| Formula | Space group | System | Method | Remark | Result |
|---|---|---|---|---|---|
| an adlayer of atomic O on Mo/Si-terminated tetragonal MoSi2(110) | - | 1.25 nm² cell | r2SCAN+rVV10//rev-vdW-DF2 | not checked against measurements; lies above a mixture of thinner and denser layers in rev-vdW-DF2 | mean formation energy per adsorbate (8.0 per nm², against O2(g)) -3.35 eV |
| amorphous mixed oxide of indium, gallium and zinc in the atomic proportions 2:1:1 | - | O atom (bonded to 2 In and 1 Ga; 2.81 Å from the defect) at an O vacancy (charge +2; the missing O was bonded to 3 In and 1 Zn; nearest metals In at 2.2 Å, In at 2.2 Å, In at 2.4 Å, Zn at 2.9 Å and In at 3.6 Å) | r²SCAN | such values missed their lab check; a learned potential made the glass; includes a lasting rearrangement of the glass | quadrupole coupling C_Q of ¹⁷O 4.24 MHz; field-gradient asymmetry η 0.43 |
| CHBr⁻ + I dissociation channel of electron attachment to an isolated CHBrI molecule | - | - | PBE0-D3(BJ)//ωB97X-D3(BJ) | not checked against measurements | thermochemical threshold energy at 0 K 1.10 eV |
| Al (aluminum) | Fm-3m | V solute–vacancy exchange jump into a neighboring Al site, migration path of 2.83 Å, initial-to-final site vector (0, 0.5, 0.5) in crystal coordinates | r²SCAN | not checked against measurements; sensitive to the k-points; not relaxed in its magnetic state | energy barrier 1.47 eV |
| the reaction MoH(Cp)* → MoH* + (Cp)* on Mo(321) | - | - | r2SCAN+rVV10//rev-vdW-DF2 | this method puts whole depositions too far uphill | reaction energy (each species adsorbed separately) -0.15 eV |
| bare (111)-oriented copper surface | - | ordered monolayer of the carboxylic acid C7H5F9O2 (R-COOH → RCOO* + ½ H2, R = 1H,1H,2H,2H-perfluorohexyl), coverage 3.04 molecules nm⁻², 1 per surface cell | optB88-vdW on rev-vdW-DF2 geometries | not checked against measurements; noisy by about 0.05 eV | work function of the uncoated surface 5.07 eV |
| LiPt7 | Fm-3m | after r2SCAN structural relaxation | r2SCAN + Boltzmann transport with a constant relaxation time | this method missed its lab check on Hall coefficients for a constant mean free path; the mean Hall coefficient's sign depends on the scattering that is assumed | ordinary weak-field Hall coefficient at 295 K (negative if electron-like) -0.449 ×10⁻¹⁰ m³/C |
| Al:ZrO2 in the antipolar Pbca phase, 6.25 cation% Al, with compensating V_O on 1.56% of O sites | - | in-plane cell vectors of the polar phase's (111) plane scaled by -1% biaxial strain, own orientation of lowest energy, one special quasi-random Zr30Al2O63 cell | GGA-PBEsol | not checked against measurements; the polar phase is strongly distorted | energy relative to the polar Pca21 film 1.4 meV per formula unit |
| P substituting for Co at the coincidence interface of Si-terminated CoSi2(111) with Si-terminated 3C-SiC(111) | - | substituting on the most compressed Co site, one solute atom per 1.10 nm², matched at 9:13 surface cells, rotated by 13.9°, SiC strained by 1.5% and 1.5% | r²SCAN | not checked against measurements; an idealized interface, with no sites tried inside the SiC | segregation energy from a substitutional site in bulk CoSi2 (negative if bound) 0.37 eV |
| Ta(CH3)3(ads) → Ta(CH3)2(ads) + CH3(ads) on TaSi2(10-12) with Si termination | - | - | rev-vdW-DF2 | this method missed its lab check; the surface itself rearranges | activation barrier from the adsorbed reactant 0.44 eV |
| a-HfO2 with 6.7 F/nm² | - | reaction Hf(hfac)* + F* + Hhfac(g) → Hf(hfac)2* + HF(g) at a top Hf atom (originally bonded to 5 F and 1 O), in-plane supercell area: 1.19 nm2 | rev-vdW-DF2//r2SCAN+rVV10 | not checked against measurements; a state may be metastable; crowded by its periodic images; one patch of a glass that a learned potential made; the surface is metastable, as it has a lower form | reaction energy of the ligand's uptake -0.04 eV |
| AlH3(N(CH3)3)/Ni(111) | - | - | RPBE//rev-vdW-DF2 | the same calculation in rev-vdW-DF2 missed its lab check on binding energies | harmonic free energy of adsorption at 10 Pa (200 °C) -0.47 eV; harmonic free energy of adsorption at 10 Pa (300 °C) -0.21 eV; harmonic free energy of adsorption at 10 Pa (400 °C) 0.05 eV |